First-principles data

tetragonal Ti2TaWRu4 in P4/mmm, no. 123 by PET-OMat-S (machine-learned potential) -> elastic constant C44 81.80 GPa, Poisson's ratio (Hill average) 0.415, longitudinal speed of sound in a polycrystal 4.923 km/s, transverse speed of sound in a polycrystal 1.873 km/s, elastic Debye temperature 255.9 K
tetragonal MgLaAlO4 in I4mm, no. 107 by r²SCAN -> volume 12.0 Å³/atom
rutile SnO2 in P42/mnm by GW (G0W0@LDA) -> theoretical band gap 2.17 eV; vs measured: band gap 3.5 eV (n-type electrode)
tetragonal Ba3Y2S6 in I4/mmm, no. 139 by PET-MAD-S 1.6+D3(BJ) (machine-learned potential) -> lowest optical phonon at the zone centre (negative if imaginary) 27.49 cm⁻¹
monoclinic GeSi2O6 in C2, no. 5, +2.4% uniaxial strain along [100] by GGA-PBEsol -> volume 13.2 Å³/atom
In2ScAlN4 in Cm, +2% uniaxial strain along [100] by WC -> mean electron effective mass 0.18 m_e
monoclinic iron thiophosphate in C2/m, no. 12, +2.4% biaxial strain in the (001) plane, other dimensions held by rev-vdW-DF2 (remark: not the ground state) -> mean distance to the nearest neighbour 2.136 Å, shortest distance from S to its first shell of neighbours 2.048 Å, longest distance from S to its first shell of neighbours 2.082 Å
cubic dicopper selenide in Pn-3m, no. 224 by r²SCAN -> density 4.928 g/cm³, mean distance to the nearest neighbour 2.242 Å, lattice constant a 5.178 Å, mean distance from the Se site to its 4 nearest neighbours 2.242 Å; vs measured: Cu2Se (cubic, Fm-3m): density 6.749 g/cm³ (303 K)